{"compound": "V₂AlC (vanadium aluminum carbide)", "space_group": "P6₃/mmc", "system": "nitrogen interstitial defect (Nᵢ), p(N₂) = 1 bar, compound formation neglected", "method": "DFT-r2SCAN", "remark": "not checked against measurements; beyond the dilute limit, so only a formal value", "log10 of the equilibrium concentration of dissolved N in atoms per host atom at 100 °C": 5.3, "log10 of the equilibrium concentration of dissolved N in atoms per host atom at 400 °C": 0.6, "log10 of the equilibrium concentration of dissolved N in atoms per host atom at 800 °C": -1.5}